Simulation summary

According to rVV10, NbMoTe4 (P-6m2) has a DOS near EF (about ±0.2 eV) of 0.551 states/eV per atom.
At the PBE level, Sr2HfTiO6 (I4/m, no. 87) shows a formation energy of -3.3 eV per atom.
According to rev-vdW-DF2, filled skutterudite LaRu4P12 (-0.5% uniaxial strain along [001]) has a DOS near EF (about ±0.4 eV) of 0.204 states/eV per atom.
According to r2SCAN, ordered Sn0.125Si0.375Ge0.5 (Amm2, no. 38) (-1.2% biaxial strain in the (001) plane) has a distance from Ge to its farthest first-shell neighbor of 2.568 Å and a lattice strain Δd/d0 of the (001) planes of 0.874 %.
At the HSE06 level, ordered Zr0.5Ti0.5S2 (P-3m1, no. 164) (-1.2% biaxial strain in the (0001) plane) (remark: doubtful: the step to a band edge, which was taken from another method's bands, may not hold here) shows a calculated bandgap of 0.7 eV.
According to MACE-MPA-0 (machine-learned potential), WMo (Cmme) (+1% biaxial strain in the (010) plane) has a cell volume per atom of 16 Å3/atom.
At the PET-OMAD-S (machine-learned potential) level, SnSi2 (I4/mmm, no. 139) shows a cell volume per atom of 19 Å3/atom.
At the PET-MAD-S 1.6 (machine-learned potential) level, MoSiC2 (R3m, no. 160) shows an arithmetic mean of the Voigt and Reuss shear moduli of 107.7 GPa, a polycrystalline Young's modulus (Hill) of 276.6 GPa, a second-order elastic constant C11 of 383.7 GPa, a second-order elastic constant C12 of 128.5 GPa, a second-order elastic constant C13 of 115.9 GPa and a second-order elastic constant C33 of 429.7 GPa.
At the PET-OMat-S+D3(BJ) (machine-learned potential) level, Na5H7Se4O18 (P-1, no. 2) (+2.4% biaxial strain in the (010) plane) shows a strain energy Es of 2.385 meV atom⁻¹ and an average of the two in-plane principal stresses (tension taken as positive) of 1.225 GPa.
According to SCAN, BeGeP2 (I-42d, no. 122) (-1.5% uniaxial strain along [001]) has a strain energy Es of 1.818 meV atom⁻¹ and a stress along the uniaxial loading direction (positive for tension) of -2.046 GPa.
According to r2SCAN, RuPt (P-6m2, no. 187) (at 4 GPa) has a volume change of -1.274 %.
According to HSEsol, Sc2GeSiO7 (Cm) has a calculated bandgap of 6.5 eV.